Compound & Symmetry & Case & Theory & Result \\
\hline
CdCl2-type Cl2Co & - & 2D sheet, N = 5 layers & DFT-LDA & cleavage energy 0.24 J/m2 \\
Cs2S3 & Cmc21, orthorhombic & - & PET-MAD-S 1.6 (machine-learned potential) & heat of formation -1.03 eV/atom \\